The band of the skeletal bend at CH bonded to two C and Ir (mixed with the skeletal bend at Ir bonded to four C and two O; the higher in wavenumber of 2 such; one mode per cell) at the reacting site after the step O-H* + Ir(EtCp)(cod) → O-Ir(cod)* + EtCpH (cod = 1,5-cyclooctadiene) on α-cristobalite SiO2(101) with 4.9 single silanols per nm² (1.6 nm² cell) was studied in r²SCAN+rVV10 (remark: such values missed their lab check in r2SCAN+rVV10; the product may have lower forms), where its harmonic wavenumber equals 709 cm-1.